formula  space group  system  method  formation energy per atom [eV/atom]
SrY2Te4  P2/m, #10  -  r2SCAN+rVV10  -1.8
NaZr63  Im-3m, #229  -  MS2  0.1
Ag8Hg3PtGe4Te8S8  C2, #5  -  r2SCAN meta-GGA  -0.2
CsErCdTe3  Cmcm, #63  -  r2SCAN+rVV10  -1.3
Rb8Na16Sb7PSe32  I-42m  -  HSEsol  -0.9
Nb14Al28C35O  R3, #146  NM calculation  r2SCAN meta-GGA  -0.3
ScCo6As4  P-6m2, #187  -  r2SCAN meta-GGA  -0.3
BaY2Te4  Pnma  -  r2SCAN+rVV10  -1.8
Sc3Zr2N4  R-3m, #166  -  r2SCAN meta-GGA  -1.9
ThCu4Al8  I4/mmm, #139  -  r2SCAN meta-GGA  -0.3
FeCo4  R-3m, #166  -  r2SCAN meta-GGA  -0.1
Al3Se4  R-3m, #166  -  r2SCAN+rVV10  -0.8
MgZn2Te3  Cc, #9  -  HSE06+D3  -0.7
SrAu3Ge  P4/nmm  -  r2SCAN meta-GGA  -0.6
stannite Cu2BeSnS4  -  -  HSE06 hybrid DFT  -0.6
zinc tetracyanoplatinate (ZnPt(CN)4)  P42/mcm, #132  -  r2SCAN meta-GGA  0.1
AgTiF6  P-1  -  r2SCAN meta-GGA  -2.8
ordered CdGe0.875Si0.125P2  I-4, #82  NM calculation  r2SCANh  -0.2
Mn3Pd12Ga  P4mm, #99  -  r2SCAN meta-GGA  -0.4
Li2PbGeS4  I-42m, #121  -  HSE06 hybrid DFT  -0.9
MnSc2S4  Fd-3m, #227  -  r2SCAN meta-GGA  -1.9
CrBe8Sn4Si3P16  I-4, #82  -  r2SCAN meta-GGA  -0.3
Pb2TeO5  C2/c, #15  -  HSE06+D3  -1.1
MgAlSi  Pnma, #62  -  r2SCAN meta-GGA  0.0